Computed values

Formula	System	Method	Remark	Result
diffusion of Cl along the Rh(111)–β-Si<sub>3</sub>N<sub>4</sub>(0001) coincidence boundary	matched at 25:3 surface cells, rotated by 30°, Si3N4 strained by 2% and 2%	DFT (r2SCAN)	this method missed its lab check; an idealized interface	ΔE<sub>sub</sub> of Cl relative to the most stable Cl state there 0.12 eV; energy of the Cl_Rh–V_Rh pair relative to the most stable Cl state there 0.00 eV; relative energy of the Cl interstitial or interstitialcy, referenced to the most stable Cl state there 0.88 eV
aqueous cleavage of the Si-O bond of Si(OH)3-OB(OH)3⁻ (a cluster model of borosilicate glass) by water (helped by NH3)	3 further explicit waters, etchant at 1 mol/L, associative path	ωB97M-V/SMD//B3LYP-D4	this method missed its lab check	relative electronic energy of the product complex (separated reactants set to zero) -54.5 kJ mol⁻¹